Calculations on the reaction O-SiH2(NHtBu)* + H2O2 → O-SiH(NHtBu)(OH)* + H2O (oxidant's insertion; following O-H* + SiH2(NHtBu)2 → O-SiH2(NHtBu)* + tBuNH2; the grafted Si is bonded to one O of the surface) on (101)-oriented alpha-cristobalite SiO2 with a silanol number of 4.9 OH/nm2 (all single silanols) (calculated in a cell of 1.63 square nanometers) with HSE06-D3(BJ)//r2SCAN+rVV10 (remark: not checked against measurements) yield a reaction barrier with respect to the adsorbed initial state of 1.62 eV, a transition-state energy relative to the separated reactants of 0.88 eV and an activation barrier for the reverse reaction, starting from the adsorbed products of 6.34 eV.

With rev-vdW-DF2//r2SCAN+rVV10, we obtain for the reaction AlCl3(g) → AlCl2* + Cl* (dissociative adsorption; the two halves go to the two atoms of one dimer) at whichever two nearby dimer atoms give the lowest path (bare Ge and bare Ge) on clean germanium (001) surface with a 2×1 reconstruction (cell cross-section 2.56 nm² parallel to the surface) (remark: r2SCAN+rVV10 missed its lab check on barriers; the saddle may be that of another motion) an energy barrier measured from the adsorbed state of 0.52 eV, a transition-state energy relative to the separated reactants of -1.01 eV, a barrier for the reverse reaction of 0.03 eV and a maximum uphill energy along the reaction pathway, from any state to any later one of 0.52 eV.

Calculations on the etch step (*Si)2(*SiH)SiF + HF(g) + H2O(g) → (*Si)2SiF2 + *SiH2 + H2O(g) (HF breaking the Si-Si dimer bond, with H2O as the proton's relay; biaxially strained by +2%) on Si(100)-(2×1), with one H on each dimer atom (1.23 nm² cell) with RPBE//r2SCAN+rVV10 (remark: r2SCAN+rVV10 missed its lab check on barriers; a higher saddle may lie on the way; the saddle covers only part of the step) yield an activation energy Ea with respect to the adsorbed reactant state of 1.39 eV.